DFT results

Compound & Symmetry & Method & Bulk elastic modulus [GPa] \\
\hline
Sr5Nb4O15 & P-3c1 & r²SCAN+rVV10 & 136 \\
SrCa15Cu16O32 & I4/mmm & r²SCAN+U & 135 \\